Formula; Space group; Case; Method; Remark; Result; experimental value
tetragonal Hf3Ba4O10; I4/mmm; at 2 GPa; r²SCAN+D3(BJ); -; "lowest optical phonon frequency at Γ (imaginary shown as negative) 52.29 cm⁻¹; orientationally averaged electronic relative permittivity ε_r,∞ 4.225; n_avg (long-wavelength limit, mean over directions) 2.055; refractive index difference n_e − n_o 0.011"; -
rhombohedral MgCaAsCl; R-3m; at 6 GPa; MACE-MPA-0+D3(BJ) (machine-learned potential); -; volume per atom 21.5 Å³/atom; -
tetragonal Co2Ba2OSe2F2; I4/mmm; -; DFT (r2SCAN); -; enthalpy of formation -2.19 eV per atom; -
Sr2CrNbO6; C2/m; +1% uniaxial strain along [010]; CAM-B3LYP; not the ground state; magnetic moment 0.30 μ_B/atom; -
orthorhombic Au4CaBaSi4; Cmmm; -; TM; -; "DOS near E_F (about ±0.4 eV) 0.333 states/eV per atom; energy relative to the composition-weighted average of CaAu2Si2 and BaAu2Si2 in their I4/mmm forms 13.20 meV atom⁻¹"; -
hexagonal MnCoGe; P63/mmc; -1.5% uniaxial strain along [11-20]; SevenNet-0 (machine-learned potential); -; lowest optical phonon frequency at Γ (imaginary shown as negative) -87.65 cm⁻¹; -
cubic Fe3Ge; Pm-3m; +0.8% biaxial strain in the (001) plane; DFT (r2SCAN); -; magnetic moment 1.97 μ_B/atom; unstrained Fe3Ge (cubic L1_2 (ε1), Pm-3m): saturation moment per atom 1.65 μB (0 K)
rhombohedral P4Te3; R-3m; -; DFT-PBEsol; -; enthalpy of formation 0.17 eV per atom; -
monoclinic NbTaAs4; Cm; -; DFT-PBEsol; without LO-TO splitting; highest phonon wavenumber at q = 0 (without LO–TO splitting) 289 cm⁻¹; -
SnTiSiGeO7; P1; -; r²SCAN+rVV10; doubtful; average electron effective mass 3.62 m0; -
Zn4SeTe3; P4/mmm; -; PBEsol+SOC; -; calculated band gap 0.00 eV; -
3R-molybdenum diselenide; -; -2.4% uniaxial strain along [0001], other dimensions held; r²SCAN+D3(BJ); -; "strain energy 2.343 meV atom⁻¹; uniaxial normal stress (compression negative) -1.419 GPa"; -
cubic tin tetrachloride; P-43m; -; r²SCAN+D3(BJ); without LO-TO splitting; highest phonon wavenumber at q = 0 (without LO–TO splitting) 380 cm⁻¹; -
orthorhombic Hf4N; Cmmm; -; HISS; -; calculated band gap 0.00 eV; -
tetragonal YLa2Al; I-4m2; -; HISS; without LO-TO splitting; highest phonon wavenumber at q = 0 (without LO–TO splitting) 170 cm⁻¹; -
tetragonal CuAg2SiTe4; I-42m; +1% uniaxial strain along [001]; hybrid DFT (HSE06); -; "DOS near E_F (about ±0.2 eV) 0.416 states/eV per atom; strain energy 0.250 meV atom⁻¹; uniaxial normal stress (compression negative) 0.303 GPa"; -
orthorhombic AlGa3As2P2; Cmm2; -; PET-OMAD-S (machine-learned potential); -; volume per atom 21.4 Å³/atom; -
Zn2SeCl2; C2/m; -; HISS; -; calculated band gap 1.90 eV; -
Nb2Ru; I4/mmm; -; DFT (r2SCAN); -; "crystallographic density D_x 9.598 g cm⁻³; avg. NN distance r_NN 2.761 Å; cell length a 3.202 Å; cell length c 9.680 Å; avg. NN distance at the Nb site (14 neighbors) 2.968 Å"; -
monoclinic antimony pentasulfide; C2/c; -; DFT-PBEsol; -; volume per atom 23.7 Å³/atom; -
RhPSe; P213; -; DFT-PBEsol; -; enthalpy of formation -0.71 eV per atom; -
MgCdIn4O8; F-43m; -; DFT (r2SCAN); -; enthalpy of formation -1.90 eV per atom; -
tetragonal BiCu2LaO2Se2; P4mm; +1.5% biaxial strain in the (100) plane; AM05; without LO-TO splitting; highest phonon wavenumber at q = 0 (without LO–TO splitting) 419 cm⁻¹; -
orthorhombic Mo2WTaN4; Amm2; -; PET-OMat-S (machine-learned potential); -; lowest optical phonon frequency at Γ (imaginary shown as negative) 130.5 cm⁻¹; -